Simulation summary

wurtzite AlN co-doped with Sr (4.17% of cation sites) and Ge (4.17% of cation sites) (unstressed single-domain crystal, disorder represented by a single Al$_{44}$Sr$_{2}$Ge$_{2}$N$_{48}$ quasirandom cell) was studied in r2SCAN+rVV10 (remark: this method missed its lab check), where its piezoelectric constant d33 equals 5.5 pm/V, its piezoelectric constant d31 equals -2.2 pm/V, its piezoelectric constant d15 equals -3.4 pm/V and its piezoelectric constant d33,f of a clamped film (along c) equals 4.16 pm/V. Within DFT (LDA), Pca2₁ Hf$_{0.5}$Zr$_{0.5}$O$_{2}$ with 6.25% Si on the cation sites (coherently strained (111) film, -1% biaxial, disorder represented by one Hf$_{15}$Zr$_{15}$Si$_{2}$O$_{64}$ quasirandom cell, single ferroelectric domain, 1-axis long, 3-axis parallel to the fluorite-referenced polarization) (remark: not checked against measurements) is found to have an elastic constant C11 of 363 GPa, an elastic constant C22 of 390 GPa, an elastic constant C33 of 385 GPa, an elastic constant C23 of 144 GPa, an elastic constant C13 of 125 GPa and an elastic constant C12 of 153 GPa.